{"compound": "cubic InF3", "space_group": "Pm-3m, no. 221", "system": "ε_biax = -2% in the (110) plane", "method": "MACE-MPA-0+D3(BJ) (machine-learned potential)", "remark": "without LO-TO splitting", "highest-frequency Γ mode without LO–TO splitting [cm^-1]": 589}
{"compound": "MnSnO3", "space_group": "R3c", "method": "DFT-PBEsol", "ΔEf [eV atom⁻¹]": -1.57}